HSE06 gives a F-for-N substitution complexed with a Sc-for-Ga substitution in hexagonal gallium nitride (spin magnetic moments of 1 and 0 μB in charge states +1 and 0, respectively) (remark: one charge is never the lowest (negative U); it has rearranged away from the named sites; such barriers missed their lab check, and real ones can be far lower) a classical barrier for electron capture at charge state +1 (configuration-coordinate diagram) of 0.01 eV, an activation barrier for capture of an electron at charge +1, Marcus model of 0.03 eV and a ΔE$_{b}$ for h⁺ capture (Marcus), initial charge state 0 of 0.38 eV.
r2SCAN+rVV10 with PBEsol's Born charges and ε∞ predicts that KTaO$_{3}$ in its perovskite form ((111) thin film under +2% biaxial strain, SG Cm, pseudocubic a ≤ b ≤ c, monodomain at 0 K, strain held fixed) (remark: this method missed its lab check; functionals disagree on how polar it is; seems to include a switch that may be irreversible; the cell is polar, so this may be a frozen ferroelectric's response; r2SCAN+rVV10 missed a lab check of how strain shifts anatase's soft mode; the soft mode is very sensitive to the pseudopotentials) has an induced OOP polarization at 1 MV/cm (dielectrically softer sense) of 24.48 μC/cm² and a capacitive energy density at 1 MV/cm (E ⊥ film plane, softer bias direction) of 7.43 J/cm³.
detailed balance with unit sticking on rev-vdW-DF2 predicts that AlH$_{2}$Cl on the Al-terminated (10$\bar{1}$1) surface of Ni$_{2}$Al$_{3}$ (remark: this method missed its lab check on binding energies) has a log10 of the thermal desorption rate constant k$_{des}$ in s⁻¹ at 200 °C of -7.1, a log10 of the thermal desorption rate constant k$_{des}$ in s⁻¹ at 300 °C of -3.0 and a log10 of the thermal desorption rate constant k$_{des}$ in s⁻¹ at 400 °C of -0.1.
harmonic transition-state theory on optB88-vdW//rev-vdW-DF2 predicts that the reaction cyclo[C(CH2)CCHCHCH]* → cyclo[C(CH)CCHCHCH]* + H* on Si-terminated ZrSi2(021) (axes c < a < b) (remark: the same calculation in rev-vdW-DF2 missed its lab check on barriers; the barrier may be far too high, as the path may not begin at the reactant's lowest pose) has a log10 of the rate constant of the forward reaction in s⁻¹ at 200 °C of 4.8, a log10 of the rate constant of the forward reaction in s⁻¹ at 300 °C of 6.4, a log10 of the rate constant of the forward reaction in s⁻¹ at 400 °C of 7.6 and a log10 of the backward rate constant in site⁻¹ s⁻¹ at 300 °C and unit coverages of 2.2.
r2SCAN gives an N vacancy near the Si$_{3}$N$_{4}$/GaN interface, polar faces of GaN (interface 1 between GaN (Ga face, (0001)) and amorphous Si$_{3}$N$_{4}$, 3.4 Å into the Si$_{3}$N$_{4}$) (remark: one site in one model; one charge is only metastable; the same calculation in HSE06 missed its lab check) an energy of the 0/-1 transition level relative to the valence-band edge of GaN of 2.64 eV.
HSE06 gives C on Si's site next to F on C's site in 4H-SiC in P63mc (4H polytype, charge +2, spin 1/2, on the hexagonal site of Si and the quasi-cubic site of C, about Cs symmetry, nucleus: C with 3 C at 1.56 to 1.57 Å, part of the defect and with the most spin) an isotropic ¹³C hyperfine coupling constant of 102 MHz, a b(¹³C) (where A∥ = a + 2b) of 58.2 MHz, a Voronoi spin population of the atom of 0.556 electrons, a PAW-sphere s spin population of the atom of 0.025 electrons and a site-projected net spin of p character (PAW sphere) of 0.317 electrons.
harmonic transition-state theory on r2SCAN+rVV10//rev-vdW-DF2 gives the reaction Ru(CH3)Cp(CO)2* → Ru(CH3)(CO)2* + (Cp)* on Ru(0001) precovered with 10.1 O per nm² (simulation cell of 1.59 nm² in the surface plane) (remark: the same calculation in rev-vdW-DF2 missed its lab check on clean surfaces' barriers; DFT didn't follow the whole path; may be too fast, as any rise to the separated fragments isn't counted) a log10 of the rate constant of the forward reaction in s⁻¹ at 200 °C of -11.7, a log10 of the rate constant of the forward reaction in s⁻¹ at 300 °C of -7.1, a log10 of the rate constant of the forward reaction in s⁻¹ at 400 °C of -3.8 and a common logarithm of the reaction probability per surface collision from the gas phase at 300 °C, layer blocking not included of -11.6.
HSE06 ΔSCF gives a Ga atom (bonded to 4 O at 1.81 to 1.90 Å; 4.0 Å from the defect's centre; 3.0 Å into the amorphous InGaZnO4 from the interface) at an O vacancy with added H (charge +3; 3.0 Å into the amorphous InGaZnO4 from the interface) in a stack of non-crystalline SiO$_{2}$ layer over a non-crystalline InGaZnO$_{4}$ underlayer (remark: atoms' shifts narrowly missed their lab check; one small model of the interface; includes a wider rearrangement of the stack; an unsure alignment; atoms move off their sites; the passivant doesn't stay bonded at the defect) a ΔBE(Ga 2p) vs. the interior mean of defect-free amorphous InGaZnO$_{4}$ of 0.00 eV.
r2SCAN with half a core hole predicts that an O atom (neighbours In at 2.07 Å (which has 5 O), In at 2.08 Å (6 O), In at 2.08 Å (5 O)) in amorphous In-Zn oxide (In:Zn = 2:1) (defect-free, quenched sample 5, 1 eV broadening, energy scale calibrated to ZnO's measured peak) (remark: not checked against measurements; a learned potential made the glass) has an absolute height of the 1st of 4 peaks in the oxygen K-edge absorption spectrum of 0.95 Mb, an O K-edge XAS peak cross-section (peak 2 of 4) of 0.84 Mb, an O K-edge XAS peak height (absolute cross section, 3rd of 4 peaks) of 0.87 Mb and an O K-edge XAS intensity at the top of peak 4 of 4 (as a cross section) of 0.41 Mb.
HSE06 on r2SCAN geometries predicts that a Ga atom (bonded to 4 O; 3.64 Å from the defect) at interstitial H (charge -1; as H on metal; nearest metals Zn at 1.6 Å, Zn at 1.7 Å, Ga at 2.8 Å, Ga at 3.3 Å and Zn at 3.4 Å) in amorphous Ga-Zn oxide (Ga:Zn = 1:1) (remark: such values missed their lab check; a learned potential made the glass; usually not the lowest form at this charge; includes a lasting rearrangement of the glass; the sign means little, as η is near 1) has a ⁷¹Ga QCC (C_Q) of -13.2 MHz.
PBE0-D3(BJ) on r2SCAN+rVV10 geometries predicts that the reaction In-O + H2 → In-H + H-O of one molecule with one In-O bond in non-crystalline InGaZnO$_{4}$ (on average for 3 bonds taken as representative) (remark: the same calculation in r2SCAN+rVV10 missed its lab check on reaction energies; a learned potential made the glass; the search is unsure in glasses with a metal; reducing the cations instead may be far more favourable) has an E(product) − E(empty glass) − E(free molecule) of 1.11 eV.
rev-vdW-DF2 predicts that the band of the Si-O stretch of OH bonded to Si (mixed with the motion of the slab's own bonds; the higher in wavenumber of 2 such; 2 modes per cell) at the reacting site after the step Ru(chd)(CO)3 → Ru(chd)(CO)2* + CO (chd = 1,3-cyclohexadiene) on OH-terminated α-cristobalite SiO$_{2}$(101) with 4.9 single Si-OH groups per nm² (lateral cell size 1.6 nm²) (remark: not checked against measurements; the product may have lower forms) has an infrared intensity per cell for polarization perpendicular to the surface of 52 km/mol.
r2SCAN molecular dynamics gives the recoil ejection of F from the surface of initially bare diamond(100), with symmetric dimers (2×1), then modified (added F: 4.0 per nm²) (T = 0 K, cell area A = 1.01 nm², E$_{recoil}$ = 5.59 eV, outward and ⊥ surface, outermost F bound to 1 surface C, single trajectory) a net upward shift of the fluorine atom 7.6 fs into the trajectory of 0.53 Å, a net upward shift of the fluorine atom 17.61 fs into the trajectory of 1.05 Å, a net upward shift of the fluorine atom 31.84 fs into the trajectory of 1.56 Å and a net upward shift of the fluorine atom 50.04 fs into the trajectory of 2.06 Å.
DD-r2SCAN predicts that a N-for-O substitution complexed with a vacant O site in monoclinic hafnium oxide (at O sites with 3 Hf neighbors (average 2.08 Å) and 3 Hf neighbors (average 2.08 Å), spin moment 0 μB in the +3 charge state and 1 μB in the +2 charge state, with the +2 charge state in a metastable structure) (remark: one charge is never the lowest (negative U); the host also self-traps holes; such values missed their lab check) has a vertical optical emission energy, defect to valence band, charge +2 before capture of 2.87 eV and an optical ionization energy (vertical) for hole detrapping from charge +3 of 5.40 eV.
CCSD(T)//ωB97X-D3(BJ) predicts that WH$_{3}$Cl$_{3}$ + BH$_{3}$ → WH$_{4}$Cl$_{2}$ + BH$_{2}$Cl (gas-phase ligand exchange) (remark: not checked against measurements) has an enthalpy change from reactants to products at 298 K of 9.3 kJ mol⁻¹.
r2SCAN+rVV10 predicts that Mn-substituted ZnO in the rocksalt structure (Mn cation-site fraction 4.17%) (zero stress, one Zn$_{46}$Mn$_{2}$O$_{48}$ special quasirandom structure (SQS)) has an effective coordination number of Zn of 6.0, a mean Zn bond length of 2.128 Å, an effective coordination number of Mn of 6.0, a mean Mn bond length of 2.172 Å, an effective coordination number of O of 6.0 and a mean O bond length of 2.130 Å.